TaPtSi (Pnma) / DFT (r2SCAN) / bulk modulus 240 GPa
VFeP (Pnma) / PBEsol+DMFT at 600 K with a fixed double counting / magnetic ions' share of the states at the poorer edge of the gap by DMFT, taken as 0 if there is no gap or a wide band sets it 0.00 %